DFT results

formula, space group, system, functional, remark, result
Mn3Pt, P63/mmc, +4.5% [1-100] uniaxial strain, WC, doubtful: it includes the strain energy of another functional's geometry, ΔE vs. the undeformed cell 14.68 meV/atom
InS, -, "sheet, -1.5% biaxial strain in its plane", PBEsol, -, "ΔE vs. the undeformed cell 3.917 meV/atom; average in-plane stress σ2D (+ tensile, − compressive) -1.297 N/m"
MnFe4Co2, Fmm2, +1.6% biaxial strain in the (001) plane, MEAM (force field), -, ΔE vs. the undeformed cell 5.923 meV/atom; avg. in-plane stress (+ = tension) 4.935 GPa
Pb2TeS, R-3m, "uniaxial ε_[11-20] = +2%, ε⊥ = 0", MACE-MPA-0 (machine-learned potential), -, ΔE vs. the undeformed cell 2.607 meV/atom; axial stress under uniaxial loading (tensile positive) 1.315 GPa
Fe2GaO4, Imma, +2.4% biaxial strain parallel to (001), MACE-MPA-0 (machine-learned potential), -, ΔE vs. the undeformed cell 5.045 meV/atom; avg. in-plane stress (+ = tension) 2.947 GPa
SnSiSe4, C2, -3% biaxial strain parallel to (010), PBE, -, ΔE vs. the undeformed cell 4.448 meV/atom; avg. in-plane stress (+ = tension) -0.727 GPa
Ni3Fe, R-3m, "(0001) biaxial strain, ε∥ = +3%, ε⊥ = 0", PET-OMat-S (machine-learned potential), -, ΔE vs. the undeformed cell 25.21 meV/atom; avg. in-plane stress (+ = tension) 11.36 GPa
W2Se3S, -, "sheet, +2% biaxial strain in its plane", GFN1-xTB (tight binding), -, "ΔE vs. the undeformed cell 9.386 meV/atom; average in-plane stress σ2D (+ tensile, − compressive) 2.359 N/m"
Ta7W, Im-3m, +1.5% biaxial strain parallel to (001), EAM (force field), -, ΔE vs. the undeformed cell 6.015 meV/atom; avg. in-plane stress (+ = tension) 3.642 GPa
fcc Cu, -, "uniaxial ε_[110] = +1.6%, ε⊥ = 0", EAM (force field), -, ΔE vs. the undeformed cell 1.989 meV/atom; axial stress under uniaxial loading (tensile positive) 3.288 GPa
NaMgAs, P4/nmm, -1.5% biaxial strain in the (001) plane, PET-OMAD-S (machine-learned potential), -, ΔE vs. the undeformed cell 2.466 meV/atom; avg. in-plane stress (+ = tension) -1.206 GPa
1T-HfS2, P-3m1, -3% biaxial strain parallel to (0001), PBE+D3(BJ), -, ΔE vs. the undeformed cell 23.46 meV/atom; avg. in-plane stress (+ = tension) -5.724 GPa
CaCu2O4, I41/a, "(001) biaxial strain, ε∥ = -4.5%, ε⊥ = 0", PBEsol, -, ΔE vs. the undeformed cell 39.65 meV/atom; avg. in-plane stress (+ = tension) -13.78 GPa
ZrTi3O8, C222, -1.2% biaxial strain parallel to (100), rigid-ion Morse (force field), -, ΔE vs. the undeformed cell 3.072 meV/atom; avg. in-plane stress (+ = tension) -3.385 GPa
Ti2SiGe, Pmmm, "(001) biaxial strain, ε∥ = +3%, ε⊥ = 0", PET-MAD-S 1.6 (machine-learned potential), -, ΔE vs. the undeformed cell 26.38 meV/atom; avg. in-plane stress (+ = tension) 8.726 GPa
MnP-type NiSi, Pnma, +2.4% biaxial strain in the (001) plane, GFN1-xTB (tight binding), doubtful: it relaxed to a cell whose proportions differ from the given one's by over 8%, ΔE vs. the undeformed cell 5.998 meV/atom; avg. in-plane stress (+ = tension) 2.768 GPa
Al2NP, R3m, -2.25% uniaxial strain along [0001], PET-OMat-S+D3(BJ) (machine-learned potential), -, ΔE vs. the undeformed cell 5.350 meV/atom; axial stress under uniaxial loading (tensile positive) -5.107 GPa
HfTaNb2C4, C2/m, -1% biaxial strain parallel to (001), MACE-MPA-0 (machine-learned potential), -, ΔE vs. the undeformed cell 5.046 meV/atom; avg. in-plane stress (+ = tension) -7.073 GPa
NbW2Ta, P2/m, -1.6% biaxial strain parallel to (001), PET-OMat-S (machine-learned potential), -, ΔE vs. the undeformed cell 7.413 meV/atom; avg. in-plane stress (+ = tension) -4.481 GPa
SnSi4C5, I-4m2, shear strain of +3.38% between the [110] and [001] directions, PBE, -, ΔE vs. the undeformed cell 7.804 meV/atom; τ_shear 6.412 GPa
alpha-Al2O3, R-3c, -3.6% biaxial strain parallel to (0001), SevenNet-0 (machine-learned potential), -, ΔE vs. the undeformed cell 40.49 meV/atom; avg. in-plane stress (+ = tension) -21.60 GPa
Ti2PdNiSi4, Pm, +3.6% [001] uniaxial strain, PET-OMat-S (machine-learned potential), -, ΔE vs. the undeformed cell 3.819 meV/atom; axial stress under uniaxial loading (tensile positive) 1.904 GPa
FeCoB2, P21/m, -1.6% biaxial strain parallel to (001), PET-OMat-S (machine-learned potential), -, ΔE vs. the undeformed cell 5.888 meV/atom; avg. in-plane stress (+ = tension) -7.565 GPa
InGa3S4, P3m1, -3% uniaxial strain along [1-100], LDA, -, ΔE vs. the undeformed cell 5.958 meV/atom; axial stress under uniaxial loading (tensile positive) -2.966 GPa
WMoO4, P-6m2, -1% biaxial strain parallel to (0001), PBE+D3(BJ), doubtful, ΔE vs. the undeformed cell 5.249 meV/atom
Sn2GeSe3, P-3m1, -2.25% biaxial strain parallel to (0001), rev-vdW-DF2, -, ΔE vs. the undeformed cell 7.168 meV/atom; avg. in-plane stress (+ = tension) -1.954 GPa
Sr2TiNbO6, P4/mmm, +1.6% [001] uniaxial strain, MACE-MPA-0 (machine-learned potential), -, ΔE vs. the undeformed cell 2.632 meV/atom; axial stress under uniaxial loading (tensile positive) 3.958 GPa
HgZnSe2, P3m1, -1.6% biaxial strain parallel to (10-10), Stillinger-Weber (force field), -, ΔE vs. the undeformed cell 3.895 meV/atom; avg. in-plane stress (+ = tension) -1.560 GPa
YSc2N3, P4/mmm, -1.5% biaxial strain parallel to (100), PBEsol, -, ΔE vs. the undeformed cell 8.250 meV/atom; avg. in-plane stress (+ = tension) -6.926 GPa
baddeleyite (ZrO2), -, -1% biaxial strain parallel to (001), rigid-ion Morse (force field), -, ΔE vs. the undeformed cell 4.022 meV/atom; avg. in-plane stress (+ = tension) -5.422 GPa
LaLuCO, R3m, "uniaxial ε_[0001] = +3%, ε⊥ = 0", SevenNet-0 (machine-learned potential), -, ΔE vs. the undeformed cell 6.627 meV/atom; axial stress under uniaxial loading (tensile positive) 3.970 GPa
TiNbVN3, Imm2, +3% biaxial strain parallel to (100), MACE-MPA-0 (machine-learned potential), -, ΔE vs. the undeformed cell 20.93 meV/atom; avg. in-plane stress (+ = tension) 11.10 GPa